Simulation summary

We ran DD-r2SCAN on the nitrogen-tin pair (N_O–Sn_In) in ZnGaInO4 in P2/m (ordered cations, In site: 6 O, ⟨d⟩ = 2.19 Å, O site: 1 Ga + 3 In, ⟨d⟩ = 2.15 Å, M = 1 μB (q = +1) and 0 μB (q = 0)) (remark: the pair isn't bound at some charges; such values missed their lab check) and found that its vertical emission energy for radiative electron capture at charge state +1 is 1.24 eV, its vertical photoionization energy for electron emission from charge state 0 is 3.52 eV, its classical (Franck-Condon) emission energy for radiative hole capture at charge 0 is 0.57 eV and its vertical absorption energy for exciting a valence band electron to the defect at charge +1 is 2.85 eV.
When the reaction H(surface) + 1/2 Cl2(g) → Cl(surface) + 1/2 H2(g) on Ge(100)-(2×1):H (one H on each dimer atom) with 6.3 H per nm² replaced by Cl (in-plane supercell area: 1.28 nm2) is calculated with HSE06//r2SCAN+rVV10 (remark: r2SCAN+rVV10 missed its lab check on metals), the avg. reaction energy, zero to current coverage is -1.40 eV.
When the removal of one surface atom as Rh(g) on initially bare Rh(100), after adsorbing 0.9 F per nm² (1.15 nm² cell) is calculated with r2SCAN+rVV10 (remark: not checked against measurements; an upper bound; its electronic state is in doubt), the E_rem, lowest value among the sites found, any ligands sourced from the surface is 6.32 eV.
We ran r2SCAN molecular dynamics on the recoil ejection of SiCl2 from the surface of Cl-substituted α-quartz SiO2(0001) (9.7 geminal silanols nm⁻² before, 6.3 nm⁻² OH → Cl) (SiCl2 with 2 Si-O bonds to the surface given a translational kick straight out along the normal, its Si starting 3.86 Å under the highest atom, in a 1.44 nm² cell at 0 K) (remark: not checked against measurements; it's so stretched that it may come apart) and found that its est. post-escape outward K.E. of SiO(ClH) (recoil energy 27.9 eV) is 0.21 eV and its est. post-escape outward K.E. of SiO(ClH) (recoil energy 29.27 eV) is 0.33 eV.
When the band of the skeletal bend at C bonded to three C and Pt (mixed with the Pt-C stretch of CH bonded to two C, Ir and Pt; the lower in wavenumber of 2 such; one mode per cell) at the reacting site after the step Pt(MeCp)Me3 → C9H15Pt* + H* (Pt(MeCp)Me3 dissociates at a C-H bond of the ring's methyl) on Ir(111) with fcc-site O at one-quarter-monolayer coverage in a (2×2) arrangement (slab model with a cell area of 1.0 nm²) is calculated with rev-vdW-DF2 (remark: not checked against measurements; the product may have lower forms), the integrated IR absorption intensity per cell, polarised along the surface normal is 9.2 km/mol.
When an O atom (neighbours In at 2.10 Å (which has 5 O), In at 2.11 Å (5 O), In at 2.14 Å (5 O); 2.44 Å from the defect) at an O vacancy holding two H (charge 0; as two H on metals; the missing O was bonded to 4 In; nearest metals In at 2.1 Å, In at 2.3 Å, In at 2.4 Å, In at 2.8 Å and Zn at 3.7 Å) in a-InZnO (In:Zn = 2:1) is calculated with DFT (r2SCAN) (remark: such values missed their lab check; a learned potential made the glass), the nuclear quadrupole coupling constant C_Q of ¹⁷O is 4.80 MHz and the EFG tensor asymmetry is 0.55.
We ran HISS on a near-interface In vacancy at Al2O3 on In-terminated InP(001) (3.5 Å into the InP from interface 1, the upper cation-terminated (001) face of InP against Al2O3, at a site bonded to 4 P, Fermi level at the VBM of InP, against tetragonal In) (remark: one site in one model; includes a wider rearrangement of the stack; a hybrid's energy for a metal is a doubtful reference; not checked against measurements) and found that its E_form(q = -1) is 4.61 eV.
When an extra Ca atom in amorphous TiO2 (Fermi level at mid-gap) is calculated with DD-PBE0 on r2SCAN geometries (remark: not checked against measurements; a learned potential made the glass), the minimum-energy charge state q is 2 e.
We ran PBE0-D4//rev-vdW-DF2 on solid Sn(C8H16NS2)2(C6H5)2 (C8H16NS2 has SMILES CCCCCCN(C)C(=S)[S-], C6H5 has SMILES [c-]1ccccc1) (crystal of discrete molecules packed in C2/c, 6 f.u. in the primitive cell) (remark: the same calculation in rev-vdW-DF2 missed its lab check on differences between like compounds) and found that its magnitude of the static lattice energy (vibrations neglected) is 205.8 kJ/mol, its estimated sublimation enthalpy ΔH_sub at 298 K (static ΔE_sub − 2RT) is 200.8 kJ/mol and its D4 contribution to ΔE_sub (static) is 217.0 kJ/mol.
When a Ga atom (bonded to 4 O at 1.85 to 1.91 Å) in amorphous In-Ga-Zn oxide (In:Ga:Zn = 3:2:1) (defect-free, quenched sample 6) is calculated with r2SCAN with semicore states (remark: such values missed their lab check; a learned potential made the glass), the ⁷¹Ga quadrupolar coupling constant C_Q is 20.4 MHz.
When the reaction H2* + Br* → HBr* + H* on Si-terminated ZrSi2(021) (axes c < a < b) is calculated with RPBE//rev-vdW-DF2, the activation barrier with respect to the separately adsorbed reactants is 1.29 eV.
We ran G0W0@ωB97X-D3(BJ)//ωB97X-D3(BJ) on gaseous Ga(NMe2)2 (name: bis(dimethylamido)gallium) (remark: not checked against measurements) and found that its binding energy of occupied level 19, counted from the highest, with levels of like energy grouped is 27.3 eV.
When SiI2OH* → SiIOH* + I* on the Mo/Si-terminated (110) surface of tetragonal MoSi2 is calculated with RPBE//rev-vdW-DF2, the intrinsic activation energy of the surface step, from the adsorbed reactant is 0.11 eV.
We ran PBEsol on r2SCAN geometries on silver diffusion by exchange with a vacancy in AlSc in Pm-3m (Al-site substitutional–vacancy pair, vacancy also on the Al site) (remark: the same calculation in r2SCAN missed its lab check; the whole cell distorts, so it may depend on the cell's size; an upper bound) and found that its activation energy of diffusion at a fixed vacancy concentration is 2.56 eV.
When gaseous Nb(O)Et3 (name: triethyloxoniobium) is calculated with ωB97X-D3(BJ), the zero-point energy EZP is 5.312 eV.
We ran r2SCAN+rVV10 on the reaction Si-O + HBr → Si-Br + H-O of one molecule with one Si-O bond in Si36O75H6 model of amorphous SiO2 with a 1:6 OH-to-Si ratio (unreacted host alone, at one 1.64 Å bond selected for a low saddle-point energy, between the attacked Si (bonded to 4 O) and the leaving O (bonded to 2 Si, bond angle 125°)) (remark: the glass is a bond-switching model) and found that its QTAIM charge of the attacked Si center is 3.26 e and its QTAIM charge of the leaving O atom is -1.63 e.